Simulation summary

| formula | symmetry | case | theory | remark | result |
|---|---|---|---|---|---|
| amorphous indium zinc oxide with an atomic In:Zn ratio of 5:1 | - | O atom (neighbours In at 2.10 Å (which has 6 O), In at 2.15 Å (5 O), In at 2.29 Å (5 O), In at 2.42 Å (6 O)), pristine, quenched model 5 | r2SCAN ΔSCF | not checked against measurements; a learned potential made the glass | core-level O 1s binding-energy shift (relative to its element's mean in the defect-free film) 0.21 eV |
| amorphous gallium zinc oxide with an atomic Ga:Zn ratio of 2:1 | - | Zn atom (bonded to 3 O and 1 H; to 5 O without the defect; 1.91 Å from the defect) at an O vacancy holding one H (charge +1; as H on metal; the missing O was bonded to 2 Ga and 2 Zn; nearest metals Ga at 2.2 Å, Zn at 2.4 Å, Ga at 2.4 Å, Zn at 2.6 Å and Ga at 3.5 Å) | LAK on r2SCAN geometries | such values missed their lab check; a learned potential made the glass | quadrupole coupling C_Q of ⁶⁷Zn 28.9 MHz |
| MoF₆ on Si-terminated Mo₃Si(110) with 17.7 Mo atoms per nm² preadsorbed | - | surface cell area 1.35 nm² | r2SCAN+rVV10//rev-vdW-DF2 | the same calculation in rev-vdW-DF2 missed its lab check on clean surfaces; it may split as it lands | adsorption energy (negative if bound) -6.48 eV |
| tetragonal rutile tin(IV) oxide | - | Mo incorporated on the Sn sublattice (MoSn), charge 0, spin 1, about C2h symmetry, nucleus: Sn with 6 O at 2.06 to 2.09 Å, 3.72 Å from the atom with the most spin, mean of 4 alike | PBEsol on HSE06 geometries | not a gapped ground state in this method; the isotropic part lacks core polarization | isotropic ¹¹⁹Sn hyperfine coupling a -241 MHz; axial ¹¹⁹Sn hyperfine coupling b (A∥ = a + 2b) -2.55 MHz |
| the reactant complex of the gas-phase oxidative addition Pt(CH3)2(CO) + N2H4 → Pt(CH3)2(NH2)2(CO) | - | singlet | PW6B95-D3(BJ)//ωB97X-D3(BJ) | not checked against measurements | enthalpy at 298 K relative to the separated reactants -107.7 kJ/mol |
| Ni/Si-terminated NiSi(111) with one Si atom 2.5 Å below the surface replaced by Zr | - | shortest axis b, longest axis c | rev-vdW-DF2 | this method missed its lab check on pure metals; a whole plane shifted sideways, so it may depend on the slab's size | substitution energy (Zr taken from solid Zr, Si returned to solid Si) 0.24 eV; segregation energy (from the like site 4.9 Å deep, negative if this site is favored) -0.39 eV |
| amorphous In-Ga oxide (In:Ga = 1:5) | - | O atom (neighbours Ga at 1.81 Å (which has 4 O), Ga at 1.86 Å (4 O), Ga at 1.93 Å (5 O)), defect-free, quenched sample 5, 1 eV broadening, energy scale calibrated to ZnO's measured peak | LAK with a full core hole on r2SCAN geometries | not checked against measurements; a learned potential made the glass | peak cross-section of the O K-edge absorption (1st of 3 peaks) 1.12 Mb; peak cross-section of the O K-edge absorption (2nd of 3 peaks) 0.97 Mb; peak cross-section of the O K-edge absorption (3rd of 3 peaks) 0.48 Mb |
| ZB indium monophosphide | - | Cr incorporated on the In sublattice (CrIn), neutral defect with 3 unpaired electrons, concentration 1 × 10²⁰ cm⁻³ | HSE06 (partly with r2SCAN force constants) + T-matrix and Boltzmann transport | the same calculation in r2SCAN missed its lab check; leaves out scattering by the defect's spin or reorientation; rough, as its electronic state depends on the k-points; rough, as an atom is too loosely held to be harmonic | mean phonon-defect scattering rate (0.5 THz) 53 ns⁻¹; mean phonon-defect scattering rate (1 THz) 220 ns⁻¹; mean phonon-defect scattering rate (1.5 THz) 56 ns⁻¹; mean phonon-defect scattering rate (2 THz) 43 ns⁻¹; mean phonon-defect scattering rate (3 THz) 75 ns⁻¹ |
| hydroxylated anatase TiO₂(001) surface (4.7 terminal OH/nm²) | - | surface Ti atom (bonded to 5 O, and to N of the adsorbate; 1.6 Å below the adsorbate-free surface's top heavy atom) beside intact adsorbed BuNH2, at a coverage of 0.78/nm² | PBEsol ΔSCF on r2SCAN+rVV10 geometries | the real surface's full reconstruction is left out; at best metastable, as a reacted form is lower; less sure for a transition metal in a compound | core-level Ti 2p3/2 binding-energy shift (relative to the substrate's own line) -0.12 eV |
| gas-phase dissociative electron attachment e⁻ + Ge(hmds)(OH) → Ge(hmds)⁻ + OH | - | hmds: bis(trimethylsilyl)amido | r2SCAN-D4//ωB97X-D3(BJ) | not checked against measurements | thermochemical threshold energy at 0 K 3.32 eV |
| an O vacancy with 2 N in place of 2 O beside it near the interface of amorphous HfO2 on amorphous In2O3 | - | 2.4 Å into the amorphous In2O3 from interface 1 | HISS | one site in one model; a lower structure may be missing; the defect moves or rebonds away from this site; an unsure charge correction; not checked against measurements | passivation reaction energy (negative if exothermic) exchanging atoms with N2 molecules and O2 molecules (Fermi level at mid-gap of amorphous In2O3) 3.89 eV |
| aqueous cleavage of the Si-Br bond of Si(SiH3)3-Br (a cluster model of silicon after a halogen's etch) by HO2⁻ (keeping its O-O bond) | - | 3 extra explicit H2O, [etchant] = 1 M, associative pathway | LC-ωPBE-D3(BJ)/SMD//B3LYP-D4 | this method missed its lab check; rough, as its top isn't a saddle | Gibbs energy barrier at 25 °C (largest rise from the reactants or any minimum reached first) 21.1 kJ/mol; log10 of the Eyring rate per bond in s⁻¹ (25 °C, 1 mol/L of etchant) 9.1 |
| the aqueous oxidation of the Ga-P bond of Ga(OH)2(H2O)-PH2 (a cluster model of GaP) by H2O2 | - | no further explicit waters, etchant at 1 mol/L, multistep oxidation | ωB97M-V/SMD//B3LYP-D4 | this method missed its lab check; probably too high, as this functional overestimates saddles with a long O-O bond; includes the metal's uptake of water; the metal may hold too few waters | Gibbs energy of the third transition state relative to the separated reactants (P-O forms, Ga-P breaks, O-O breaks and H transfer, 25 °C) 99.0 kJ/mol |
| amorphous indium zinc oxide with an atomic In:Zn ratio of 2:1 | - | O atom (bonded to 3 In and 1 Zn; 3.15 Å from the defect) at interstitial H (charge +1; as a hydroxyl; nearest metals Zn at 2.4 Å, In at 2.6 Å, In at 2.8 Å, In at 2.8 Å and In at 3.4 Å) | HSE06 on r2SCAN geometries | such values missed their lab check; a learned potential made the glass; includes a lasting rearrangement of the glass | quadrupole coupling C_Q of ¹⁷O -3.37 MHz |
| AlSc | Pm-3m, No. 221 | freestanding 0.64-nm-diameter nanowire oriented along the [110] direction, 8 atoms per unit cell, composition Al₄Sc₄, T = 300 K, transport along the wire axis | r²SCAN | not checked against measurements; magnetic here, unlike the bulk, perhaps spuriously; another spin state competes | ballistic conductance 2.27 G₀; ballistic conductance per cross-sectional area 0.547 ×10¹⁵ S/m²; ratio to the bulk's ballistic conductance per area 1.42; ratio to the bulk's conductivity (at the same constant relaxation time) 1.24; share of the ballistic conductance in the majority spin channel 31 % |
| amorphous 1:3:6 indium-gallium-zinc oxide | - | Zn atom (neighbours O at 1.98, 2.02 and 2.03 Å; H at 1.69 Å; nearest metal Zn at 2.86 Å; 1.69 Å from the defect) at an O vacancy holding one H (charge -1; as H on metal; the missing O was bonded to 1 Ga and 3 Zn; nearest metals Zn at 1.5 Å, Ga at 1.7 Å, Zn at 2.0 Å, Zn at 2.3 Å and Ga at 3.5 Å) | HSE06 on r2SCAN geometries | such values missed their lab check; a learned potential made the glass; metals trap two of the electrons, and in HSE06 such forms are almost never as stable as charge +1 | quadrupole coupling C_Q of ⁶⁷Zn 27.5 MHz; field-gradient asymmetry η 0.34 |
| SiC (carborundum) | P6₃mc, No. 186 | Ni interstitial at the C-core 90° basal Shockley partial dislocation, 4H polytype, Burgers vector 1/3⟨1-100⟩, line along ⟨11-20⟩, glide plane (0001), core structure: glide set, with the single-period reconstruction, one defect per 12.3 Å of line | r²SCAN | not checked against measurements | transition level above the bulk valence band (+1/0, in the bulk) 0.23 eV |
| reaction Mo((CH3)3CN)2(N(CH3)2)2(g) + 2 SiH3CH3(g) → MoSi2(s) + 2 (CH3)3CNH2(g) + 2 CH3NCH2(g) + C2H4(g) + 3 H2(g) | - | - | ωB97M-V with measured sublimation enthalpies and rev-vdW-DF2's formation energy of the solid | this method missed its lab check | reaction enthalpy at 298 K -0.68 eV |
| wurtzite AlN | P63mc | O on N's site next to S on N's site, charge +1, spin 1/2, about C1 symmetry, nucleus: Al with 2 N at 1.86 to 1.87 Å, 1 O at 1.97 Å and 1 S at 2.28 Å, with the most spin | HSE | this charge is never the stable one; the sign means little, as η is near 1 | quadrupole coupling eQVzz/h of ²⁷Al -8.81 MHz; field-gradient asymmetry η 0.97 |
| a free-standing (110) film of 6 cation layers cut from rutile (P42/mnm) TiO2 | - | 2×1 cell, bare, doped with 1 Al for Ti and 1 interstitial H per 38 Å² cell, dopants in the outermost cation layer | one-shot HSE06 on r2SCAN+rVV10 orbitals and geometries | not checked against measurements | solution energy (taking up corundum and H2O and giving off rutile TiO2) -0.012 eV per Al |
| shorted metal-ferroelectric-metal structure of Pca2_1 Hf₀.₅Zr₀.₅O₂(001) with W(110) as top and bottom electrodes | - | 8 cation planes thick, ordered alloy, bcc W strained to fit the film, single domain, polarization counted from cubic fluorite, with Ga in place of all the outermost cations and 1/2 O removed for each outermost cation at its top interface, polarized toward the top interface | PBEsol with a finer k-mesh on r2SCAN+rVV10 geometries | the same calculation in HSE06 missed its lab check; an interface reacted | electron barrier (interface that the polarization points away from) 1.33 eV; electron barrier (interface that the polarization points toward) 1.63 eV; hole barrier (interface that the polarization points away from) 2.70 eV; hole barrier (interface that the polarization points toward) 2.40 eV |
| hexagonal La2O3 | P-3m1 | Ni on La's site, net spin 3 μB at charge 0 and 2 μB at charge -1 | HSE | - | transition level above valence band (0/-1) 1.66 eV; transition level below conduction band (0/-1) 3.58 eV |
| amorphous 5:1:6 indium-gallium-zinc oxide | - | O atom (bonded to 2 In and 2 Zn; 3.21 Å from the defect) at interstitial H (charge +1; as a hydroxyl; nearest metals Zn at 2.5 Å, Zn at 2.5 Å, Zn at 2.5 Å, Zn at 2.6 Å and Zn at 2.8 Å) | LAK on r2SCAN geometries | such values missed their lab check; a learned potential made the glass; includes a lasting rearrangement of the glass; the sign means little, as η is near 1 | quadrupole coupling C_Q of ¹⁷O 1.38 MHz |
| amorphous 3:1:1 indium-gallium-zinc oxide | - | O atom (neighbours Zn at 1.91 Å (which has 4 O), In at 2.04 Å (4 O), In at 2.11 Å (5 O); 2.33 Å from the defect) at an O vacancy (charge 0; the missing O was bonded to 2 In and 2 Zn; nearest metals Zn at 1.5 Å, In at 1.9 Å, In at 2.3 Å, Zn at 2.3 Å and Zn at 3.5 Å), broadened by 1 eV, energy scale aligned to the experimental peak of ZnO | r2SCAN with half a core hole | such values missed their lab check; a learned potential made the glass; it may ionize in a larger cell | onset of the O K-edge absorption (where the cross-section reaches 0.25 Mb) 530.82 eV; centroid of the O K-edge absorption (over 528 to 548 eV) 538.44 eV; peak energy of the O K-edge absorption (1st of 3 peaks) 534.7 eV; peak energy of the O K-edge absorption (2nd of 3 peaks) 539.1 eV; peak energy of the O K-edge absorption (3rd of 3 peaks) 543.6 eV |